DFT results

r2SCAN+U gives PuAg2Cl6 (space group P42/mnm) a mean Bader charge (Ag) of 0.69 e, a mean Bader charge (Pu) of 2.28 e and a mean Bader charge (Cl) of -0.61 e.

r2SCAN+rVV10 predicts that C14H12MnN2O6 (space group P21/c) has a mean Bader charge (N) of -0.51 e, a mean Bader charge (H) of 0.27 e, a mean Bader charge (Mn) of 1.62 e, a mean Bader charge (C) of 0.28 e and a mean Bader charge (O) of -1.28 e.

r²SCAN gives Sn4RuLi (space group I4/mcm) a mean Bader charge (Li) of 0.86 e, a mean Bader charge (Ru) of -0.94 e and a mean Bader charge (Sn) of 0.02 e.

r2SCAN+U+rVV10 gives Mn2SrCl6 (space group P-31m) a mean Bader charge (Sr) of 1.65 e, a mean Bader charge (Mn) of 1.47 e and a mean Bader charge (Cl) of -0.77 e.

r²SCAN gives ZrTiNi2Sn2 (space group Pm) a mean Bader charge (Zr) of 1.55 e, a mean Bader charge (Ti) of 1.40 e, a mean Bader charge (Ni) of -1.15 e and a mean Bader charge (Sn) of -0.33 e.

r2SCAN+U predicts that PuInCaBr6 (space group P-31c) has a mean Bader charge (Ca) of 1.57 e, a mean Bader charge (In) of 0.79 e, a mean Bader charge (Pu) of 1.95 e and a mean Bader charge (Br) of -0.72 e.

r²SCAN predicts that TiYGe4 (space group Amm2) has a mean Bader charge (Y) of 1.60 e, a mean Bader charge (Ti) of 1.33 e and a mean Bader charge (Ge) of -0.73 e.

r²SCAN gives ZrRuZn2 (space group Pmmn) a mean Bader charge (Zr) of 1.51 e, a mean Bader charge (Ru) of -1.13 e and a mean Bader charge (Zn) of -0.19 e.

r²SCAN predicts that Mn2BaP2 (space group I4/mmm) has a mean Bader charge (Ba) of 1.38 e, a mean Bader charge (Mn) of 0.82 e and a mean Bader charge (P) of -1.51 e.

r²SCAN gives Ag4O3 (space group C2/c) a mean Bader charge (Ag) of 0.71 e and a mean Bader charge (O) of -0.95 e.

r2SCAN+rVV10 predicts that RuHBrCl6 (space group C2) has a mean Bader charge (Ru) of 1.39 e, a mean Bader charge (H) of 0.42 e, a mean Bader charge (Br) of 0.20 e and a mean Bader charge (Cl) of -0.34 e.

r²SCAN predicts that InZr4C2 (space group R-3m) has a mean Bader charge (Zr) of 1.35 e, a mean Bader charge (In) of -0.96 e and a mean Bader charge (C) of -2.21 e.

r²SCAN predicts that KBa2P5O15 (space group Pc) has a mean Bader charge (K) of 0.91 e, a mean Bader charge (Ba) of 1.72 e, a mean Bader charge (P) of 3.86 e and a mean Bader charge (O) of -1.58 e.

r²SCAN predicts that Ni9YSi3 (space group C2/m) has a mean Bader charge (Y) of 1.74 e, a mean Bader charge (Ni) of -0.27 e and a mean Bader charge (Si) of 0.23 e.

r2SCAN+rVV10 gives PdAg5Te6 (space group C2/m) a mean Bader charge (Ag) of 0.18 e, a mean Bader charge (Pd) of -0.08 e and a mean Bader charge (Te) of -0.14 e.

r2SCAN+U gives CaTiO5P (space group C2/c) a mean Bader charge (Ca) of 1.66 e, a mean Bader charge (Ti) of 2.08 e, a mean Bader charge (P) of 3.87 e and a mean Bader charge (O) of -1.52 e.